DFT results

| Compound | Case | Method | Remark | Gibbs free energy rise ΔG (25 °C, between the two barrier-defining points of ωB97M-V) [kJ mol⁻¹] |
|---|---|---|---|---|
| oxidative reaction of the HO2⁻ ion with the Ge–Ge linkage of Ge(GeH3)2(OH)–GeH3 (a molecular model of germanium) in aqueous medium | oxidation in a single elementary step, 1 molar etchant, 3 more waters included explicitly | B3LYP-D4/C-PCM | this method missed its lab check; ωB97M-V's barriers for Ge and SiGe are far above those from measured etch rates | 70.7 |
| the aqueous cleavage of the Zr-O bond of Zr(OH)3-OZr(OH)3 (a cluster model of ZrO2) by HCl | 3 further explicit waters, etchant at 1 mol/L, its parts already together, a path on which the metal first binds the new group | B3LYP-D4/C-PCM | this method missed its lab check; the metal has fewer neighbors than in many solids, so may react far more easily than its film; the metal may hold too few waters; ωB97M-V's barriers on metals are below measured ones; forms with a further bridge, which can be much lower, were left out | 46.0 |
| Ge(GeH3)2(OH)–SiH3 + H2O (aqueous Ge–Si cleavage, SiGe cluster model) | model with 3 extra explicit waters, reacting directly in pure water without forming an adduct | B3LYP-D4/C-PCM | this method missed its lab check; ωB97M-V's barriers for Ge and SiGe are far above those from measured etch rates | 172.1 |
| the aqueous cleavage of the Si-C bond of SiF3-CH3 (a cluster model of a low-k organosilicate) by HF2⁻ | no further explicit waters, etchant at 1 mol/L, associative path | B3LYP-D4/C-PCM | this method missed its lab check; with so few waters the separated reactants lie too high, so the etchant seems too reactive | 129.2 |
| HF attack on a WO2(OH)-OWO2OH cluster representing WO3 with W–O bond rupture in aqueous medium | 3 additional explicit H₂O, etchant at 1 mol L⁻¹, path starting with binding of the new group at the metal center | B3LYP-D4/C-PCM | this method missed its lab check; the metal has fewer neighbors than in many solids, so may react far more easily than its film; the metal may hold too few waters; ωB97M-V's barriers on metals are below measured ones; forms with a further bridge, which can be much lower, were left out | 49.2 |
| aqueous cleavage of the Ge-S bond of Ge(OH)3-SGeH3 (a cluster model of sulfur-passivated germanium) by HF | extra explicit waters: 3, etchant: 1 M, mechanism: associative | B3LYP-D4/C-PCM | this method missed its lab check; a lower path may exist | 83.5 |
| the aqueous cleavage of the In-O bond of In(OH)F(H2O)-OIn(OH)2(H2O) (a cluster model of In2O3) by HCl | 3 further explicit waters, etchant at 1 mol/L, its parts already together, a path on which the metal first binds the new group | B3LYP-D4/C-PCM | this method missed its lab check; the metal has fewer neighbors than in many solids, so may react far more easily than its film; the metal may hold too few waters; ωB97M-V's barriers on metals are below measured ones; forms with a further bridge, which can be much lower, were left out | 35.3 |
| cleavage of the Si–H bond in the silicon cluster model Si(SiH3)3–H by HF in aqueous solution | extra explicit H2O: 3, etchant: 1 mol/L, pathway: direct, no adduct | B3LYP-D4/C-PCM | this method missed its lab check | 124.5 |